When RuSc<sub>3</sub>Zn<sub>8</sub> (space group R3m, rhombohedral) is calculated with r2SCAN, the elastic constant (C11) is 196 GPa, the elastic constant (C12) is 65.1 GPa, the elastic constant (C13) is 56.5 GPa, the elastic constant (C33) is 177 GPa, the elastic constant (C44) is 68.0 GPa and the elastic constant (C14) is -2.9 GPa.